At the PET-OMat-S (machine-learned potential) level, CoNiB₂ [Amm2] shows a wavenumber of the lowest-lying optical phonon at the Brillouin zone centre (negative if imaginary) of 226.6 cm^-1.
According to PBE, a neutral Ge vacancy in Pb3C2Ge [P3m1] (24-atom cell, from the pure elements) has a defect formation enthalpy ΔH_f of -1.36 eV.